Computed values

compound; space group; system; theory; remark; result
clean Mo(110); -; F atom (bonded to Hf) of intact adsorbed HfF4, adsorbate coverage of 0.89 per nm²; r²SCAN ΔSCF on r²SCAN+rVV10 geometries; not checked against measurements; "F 1s binding energy shift relative to F bonded to Hf in gas-phase HfF4 (work function of the adsorbate-free surface added) -3.33 eV; ΔBE_initial(F 1s) vs. F bonded to Hf in HfF4(g), with Φ of the adsorbate-free surface added -0.91 eV; final-state component ΔE_final of the F 1s shift from F bonded to Hf in HfF4 gas, after addition of the work function of the surface without adsorbate -2.42 eV"
silicon (Si); -; C_i–Pt_Si, charge -1, spin 1/2, about Cs symmetry, nucleus: Si with 4 Si at 2.30 to 2.36 Å, 3.36 Å from the atom with the most spin, mean of 2 alike; r²SCAN on HSE06 geometries; the isotropic part lacks core polarization; "isotropic hyperfine constant a(²⁹Si) -26.6 MHz; ²⁹Si dipolar hyperfine coupling T (A∥ = a_iso + 2T) -3.47 MHz"
slab model of the monoclinic ZrO2 (110) surface (P21/c, free-standing, 8 cation layers); -; HF coverage of 3 per 39 Å² on each side; r²SCAN on r²SCAN+rVV10 geometries; "not checked against measurements; sensitive to the arrangement of H"; absolute vacuum-level difference between the two surfaces 0.00 eV
amorphous In-Zn oxide (In:Zn = 2:1); -; "O atom (neighbours In at 2.14 Å (which has 4 O), In at 2.16 Å (5 O), In at 2.24 Å (5 O), In at 2.43 Å (6 O); 3.0 Å from the defect) at an O vacancy (charge +1; the missing O was bonded to 3 In; nearest metals In at 1.8 Å, In at 2.3 Å, In at 3.4 Å, In at 3.6 Å and In at 3.7 Å)"; LAK on r²SCAN geometries; "not checked against measurements; a learned potential made the glass; it may ionize in a larger cell; this form is never the stable one in HSE06"; "isotropic ¹⁷O hyperfine constant a_iso -62.2 MHz; ¹⁷O hyperfine principal value (smallest in magnitude) -50.8 MHz; intermediate-magnitude principal value of the ¹⁷O hyperfine tensor -51.1 MHz; largest-magnitude ¹⁷O A-tensor principal component -84.8 MHz"
dissociation step Mo(NH2)(HI)I(ad) → Mo(NH2)I(ad) + HI(ad) on β-Mo2N(001) with mixed Mo/N termination; -; -; harmonic transition-state theory on optB88-vdW//rev-vdW-DF2; "the same calculation in rev-vdW-DF2 missed its lab check on barriers; the program warned about an electronic state"; log10 of the reverse rate constant in s⁻¹ at 300 °C, per site at unit coverages 8.6
PbTiO3 (bulk, tetragonal, P4mm); -; at zero stress; LDA on r²SCAN+rVV10 geometries; not checked against measurements; theoretical electronic band gap 1.64 eV
Li-B codoped zincblende ZnO with 16.7% and 16.7% of the cations replaced, respectively; -; fully relaxed Zn32Li8B8O48 supercell, one special quasi-random structure; r2SCAN meta-GGA; not checked against measurements; energy relative to the wurtzite phase 0.6 meV per formula unit
non-crystalline Ga-Zn oxide of metal composition Ga:Zn = 1:1; -; "O atom (bonded to 3 Ga; 3.09 Å from the defect) at interstitial H (charge +1; as a hydroxyl; nearest metals Ga at 2.4 Å, Ga at 2.4 Å, Ga at 2.9 Å, Ga at 3.1 Å and Ga at 3.7 Å)"; r2SCAN meta-GGA; "such values missed their lab check; a learned potential made the glass"; "¹⁷O C_Q 5.70 MHz; asymmetry parameter of the nuclear quadrupole interaction 0.09"
gaseous Pt(iPrCp)2; -; -; ωB97M-V//PBE0-D3(BJ); -; ground-state multiplicity 1
gas-phase protolytic ligand exchange between NbF5 and (CH3)3CNH2 forming Nb((CH3)3CNH)F4 and HF; -; -; ωB97M-V//ωB97X-D3(BJ); -; "Eckart κ(T) for the highest transition state at T = 100 °C 1; Eckart κ(T) for the highest transition state at T = 200 °C 1; Eckart κ(T) for the highest transition state at T = 300 °C 1; Eckart κ(T) for the highest transition state at T = 400 °C 1"
the aqueous cleavage of the Si-N bond of Si(OH)3-NHBH2 (a cluster model of SiBN) by water; -; 3 further explicit waters, in pure water, associative path; DLPNO-CCSD(T)/CBS//B3LYP-D4 plus ωB97M-V/SMD solvation; "this method missed its lab check; the change with temperature is unreliable; ωB97M-V's Si-N barriers are far below those from measured etch rates"; "base-10 logarithm of the per-bond Eyring rate (s⁻¹) in neat water at 80 °C -6.2; base-10 logarithm of the per-bond Eyring rate (s⁻¹) in neat water at 160 °C -4.3"
gaseous PCl2(SH); -; name: dichloro(sulfanyl)phosphine; binary-encounter-Bethe (BEB) theory on Hartree-Fock orbitals with an ωB97M-V threshold; not checked against measurements; "total electron ionization (EI) cross-section maximum 13.0 Å²; electron impact energy at maximum σ_ion 67 eV"
TiSi2(131) surface step SiHF2(ad) → SiHF(ad) + F(ad) (Strukturbericht C54, Si/Ti-terminated, cell edges a < b < c); -; -; optB88-vdW//rev-vdW-DF2; the same calculation in rev-vdW-DF2 missed its lab check; ETS − EIS, with the adsorbed reactant as initial state 0.15 eV
Y4PdGa12; Im-3m, No. 229; r2SCAN lattice parameters and atomic positions; r²SCAN + Boltzmann transport with a constant mean free path; "this method missed its lab check; the bands' parts of the mean Hall coefficient nearly cancel, so unequal scattering could change even its sign"; "apparent carrier concentration from the magnitude of the mean Hall coefficient at 295 K 0.875 ×10²² cm⁻³; Hall mobility μH at 295 K per nanometer of mean free path 2.75 cm2/V·s"
one added water molecule (whole or as two hydroxyls) in amorphous In-Ga-Zn oxide (In:Ga:Zn = 1:3:2); -; at a site beside a void where it rests at charge 0 as two hydroxyls, with O bonded to Ga at 1.86 Å, Zn at 1.94 Å, and O bonded to Ga at 1.87 Å, Fermi level at the conduction band minimum, against water vapour; r2SCAN meta-GGA; "a learned potential made the glass; not checked against measurements, and a related check on crystals missed; without dispersion; one site in one model"; E^f (q = 0) -1.32 eV
adsorbed CH2NH2 on Ru(0001); -; -; r²SCAN+rVV10//rev-vdW-DF2; the same calculation in rev-vdW-DF2 missed its lab check; formation energy taking CH4(g), NH3(g) and H2(g) as reference states 0.05 eV